DFT (PBE) predicts that Zr3Cu2K2Se8 in No. 12 has a volume of 26 Å³ per atom.